Computed values

Crystal & Symmetry & Method & Result & experiment \\
\hline
C$_{18}$H$_{16}$FeNO$_3$Re & P$\bar{1}$, No. 2 & r2SCAN+rVV10 & computed energy gap 1.48 eV & - \\
Sr$_2$Au$_3$Ga$_4$Sb & P$\bar{4}$m2, No. 115 & DFT-r2SCAN & Sr 4d partial density of states at the Fermi level per eV per Sr atom 0.35; Au 5d partial density of states at the Fermi level per eV per Au atom 0.080; Ga 4s partial density of states at the Fermi level per eV per Ga atom 0.048; Ga 4p partial density of states at the Fermi level per eV per Ga atom 0.35; Sb 5s partial density of states at the Fermi level per eV per Sb atom 0.037; Sb 5p partial density of states at the Fermi level per eV per Sb atom 0.25 & - \\
Y$_3$Pd$_3$Ag$_2$ & P6$_3$/mcm, No. 193 & DFT-r2SCAN & yttrium electric field gradient (V$_{zz}$) -4.44 ×10²¹ V/m²; yttrium electric field gradient (EFG) asymmetry parameter 0.55; palladium electric field gradient (V$_{zz}$) -7.13 ×10²¹ V/m²; palladium electric field gradient (EFG) asymmetry parameter 0.28; magnitude of the Pd quadrupole coupling constant 114 MHz; frequency of the uppermost Pd NQR line 33.6 MHz & - \\
Ag$_5$Zn$_4$In & P4/mmm, No. 123 & DFT-r2SCAN & Ag 4d partial density of states at the Fermi level per eV per Ag atom 0.034; Zn 3d partial density of states at the Fermi level per eV per Zn atom 0.004; In 5s partial density of states at the Fermi level per eV per In atom 0.15; In 5p partial density of states at the Fermi level per eV per In atom 0.31 & - \\
MgAu$_3$Ga & Pmmn, No. 59 & DFT-r2SCAN & Au 5d partial density of states at the Fermi level per eV per Au atom 0.087; Ga 4s partial density of states at the Fermi level per eV per Ga atom 0.12; Ga 4p partial density of states at the Fermi level per eV per Ga atom 0.54 & - \\
Na6SbP & P-6m2 & r2SCAN+rVV10 & electron effective mass m$_n$* (density of states) 0.13 m_0; effective DOS N$_c$ (T = 300 K) 1.2e+18 cm⁻³; energy distance from the lowest conduction band to the next 1.92 eV; hole eff. mass 1.3 m_0; density of states effective mass of holes 3.4 m_0; effective density of states in the valence band at 300 K 1.6e+20 cm⁻³ & - \\
BaRhCuSb$_2$ & P4/nmm, No. 129 & DFT-HSE06 & computed band gap with SOC 0.00 eV & - \\
CePH & P63/mmc & DFT-r2SCAN & volume 16.2 Å3/atom & - \\
TlScSeS & R3m, No. 160 & r2SCAN+rVV10 & m$_e$* in the ab plane 0.54 m_0; electron mass parallel to the c-axis 0.46 m_0 & - \\
Cu$_2$AuIn$_4$ & R$\bar{3}$m, No. 166 & DFT-r2SCAN & number of electrons in occupied 5p states per In atom 2.1; centre of gravity of the occupied In 5p states with respect to the Fermi energy -3.34 eV & - \\
Ba$_6$Sr$_2$Ir & Immm, No. 71 & DFT-r2SCAN & Fermi-level DOS including spin-orbit effects 0.85 per eV per atom & - \\
ferroelectric orthorhombic HfO$_2$ & - & DFT-r2SCAN & bulk modulus B$_0$ 222 GPa & HfO2 (PbCl2 type, Pnma): bulk modulus 340 GPa \\
GaZr$_2$Te$_4$ & P2/m, No. 10 & r2SCAN+rVV10 & shortest Zr–Te distance 2.91 Å; shortest Ga–Te distance 3.11 Å & - \\
Ta$_2$Nb & I4/mmm, No. 139 & DFT-r2SCAN & interband contribution to ε$_2$ at 0.5 eV 27; interband contribution to ε$_2$ at 0.75 eV 9.3; interband contribution to ε$_2$ at 1 eV 7.4; interband contribution to ε$_2$ at 1.25 eV 8.5; interband contribution to ε$_2$ at 1.5 eV 8.6; interband contribution to ε$_2$ at 2 eV 8.0 & - \\
Hg$_2$Cd$_3$SeS$_4$ & I$\bar{4}$m2, No. 119 & r2SCAN+rVV10 shifted to the HSE06 gap & refractive index perpendicular to the c axis at 589 nm 2.61; n$_c$(589 nm) 2.73 & - \\
Tl3Ac3US8 & R-3m & DFT-HSE06 & computed energy gap 2.32 eV & - \\
Mn$_2$PtSb$_6$ & P$\bar{3}$1m, No. 162 & DFT-r2SCAN & volume 24.1 Å3/atom & - \\
MgInAlSe$_4$ & I$\bar{4}$, No. 82 & r2SCAN+rVV10 shifted to the HSE06 gap & refractive index perpendicular to the c axis at 589 nm 2.48; n$_c$(589 nm) 2.50 & - \\
CaICl$_2$ & P$\bar{1}$, No. 2 & r2SCAN+rVV10 & electron effective mass at 5° from the b axis 0.41 m_0; electron effective mass at 6° from the a axis 5.8 m_0; effective electron mass at 2° to the ab-plane normal 19 m_0 & - \\
Li$_4$MnO$_4$ & P$\bar{1}$, No. 2 & DFT-HSE06 & computed direct gap E$_g$^dir 2.40 eV & - \\
Ba$_2$LuSbO$_6$ & Fm$\bar{3}$m, No. 225 & DFT-r2SCAN & frequency of the uppermost O NQR line 1.33 MHz & - \\
SrAu$_6$In$_4$ & P$\bar{6}$, No. 174 & DFT-r2SCAN & strontium electric field gradient (V$_{zz}$) 0.89 ×10²¹ V/m²; strontium electric field gradient (EFG) asymmetry parameter 0.00; magnitude of the Sr quadrupole coupling constant 6.53 MHz; frequency of the uppermost Sr NQR line 1.09 MHz & - \\
ZnAl$_2$TeSe$_3$ & P1, No. 1 & r2SCAN+rVV10 & effective mass of electrons 0.26 m_0 & - \\
ZnGe(PO$_4$)$_2$ & C2/m, No. 12 & r2SCAN shifted to the HSE06 gap & photon energy hν at the 1 per micron onset of direct absorption 6.49 eV; computed E$_{onset}$ − E$_g$ 1.35 eV; photon energy hν at the 10 per micron onset of direct absorption 7.04 eV; linear absorption coefficient (direct transitions, 589 nm) 0.00 per μm; ideal PCE at 0.5 μm absorber thickness (direct transitions only) 0.0 % & - \\